LiPbAlBi2 (Pmmm), +1.2% biaxial strain in the (001) plane | DFT (LDA) | energy difference ΔE with respect to the unstrained lattice 0.843 meV per atom | avg. in-plane stress (+ = tension) 0.338 GPa